DFT results

rMS-RPBEl predicts that orthorhombic LaCeIr₂Ga₆ (Amm2) has a density of electronic states g(E) within roughly 0.4 eV on either side of the Fermi level of 1.092 states/eV per atom and a mixing energy relative to CeIrGa₃ and LaIrGa₃ in the I4mm structure of 5.092 meV per atom. PET-OMat-S (machine-learned potential) predicts that orthorhombic Cd₆Se₄TeS (C222) has a bulk modulus B0 of 44 GPa. AM05 gives orthorhombic Y₉Zn₂Ga (Cmmm) a density of electronic states g(E) within roughly 0.4 eV on either side of the Fermi level of 1.275 states/eV per atom. PET-OMAD-S (machine-learned potential) predicts that tetragonal LaAu₂ZnAl (I4̄m2) has an elastic modulus C44 of 30.57 GPa and a Poisson's ratio νH in the Hill approximation of 0.439. rSCAN gives neutral V_Pt in cubic NbPtCu₄ (F4̄3m) (24-atom simulation cell, with respect to the elemental phases) (remark: doubtful: it includes the strain energy of another functional's geometry) a formation enthalpy of 3.6 eV. DFT (r2SCAN) gives neutral Se_Pb (site 2 of 5) in monoclinic Pb₅Sn₃SSe₇ (Pm) (32-atom simulation cell, with respect to the elemental phases) a formation enthalpy of 2.1 eV. TASK gives rhombohedral RbIrTe₂(112̄0) surface (R3̄m) (t_film = 10.3 Å) a CBM depth below vacuum of 2.4 eV. v2-sregTM predicts that tetragonal MgAg₂Cu(100) surface (I4̄m2) (t_film = 5.9 Å) has a density of electronic states g(E) within roughly 0.2 eV on either side of the Fermi level of 0.381 states/eV per atom. HSE06+D3(BJ) predicts that a nanosheet of rhombohedral InSbO₃ (R3̄) (2-layer slab) has a calculated energy band gap of 4.3 eV. DFT (r2SCAN) predicts that the (110) surface of Y4AgAl3 (P4/mmm) (7.5 Å film) has a γ_surf of 1.2 J m-2. DFT (PBEsol) gives hexagonal MnPtGe(112̄0) surface (P6̄m2) (t_film = 6.4 Å) a density of electronic states g(E) within roughly 0.2 eV on either side of the Fermi level of 0.511 states/eV per atom, a spin polarization near EF of -32.10 % and a largest atomic spin magnetic moment of 3.884 μ_B. r²SCAN+rVV10 predicts that Ti_Sc in rhombohedral CsScS₂ (R3̄m) (sublattice concentration 1/7) has a total magnetic moment per cell of 1 μ_B and a largest atomic spin magnetic moment of 0.823 μ_B.